First-principles data

- gaseous TaHCl3, name: trichlorohydridotantalum: PBE0-D3(BJ)//ωB97X-D3(BJ) (remark: not checked against measurements) IP_vert 7.75 eV, AIE 7.35 eV, vertical electron affinity 1.40 eV, adiabatic EA 1.63 eV, anion VDE 2.04 eV
- HfZrO4 (Cmmm), Ti on Hf's site: r2SCAN with HSE06 band edges (remark: less sure for a partly filled d or f shell; the host's gap may be too narrow; this method missed its lab check) ε(0/1-) − Ev 3.82 eV, Ec − ε(0/1-) 1.48 eV
- face-centered cubic Au, interstitial H (H_i) diffusion, path: the lowest for long-range travel: RPBE (remark: the same calculation in PBEsol missed its lab check) lowest principal component of the activation elastic dipole tensor, transition state minus the orientation average of the ground state (positive if the crystal expands) -0.6 eV, second-largest eigenvalue of the migration dipole tensor P_sad − ⟨Pgs⟩, ground state averaged over its orientations, positive sign for dilation -0.3 eV, largest eigenvalue of ΔPij = Pij(saddle) − ⟨Pij(ground state)⟩ averaged over orientations (positive for lattice expansion) -0.1 eV
- C (No. 227), intrinsic-type stacking fault on the (111) plane, n = 2×10²⁰ cm⁻³: r²SCAN (remark: not checked against measurements) fault energy per unit area 304 mJ/m²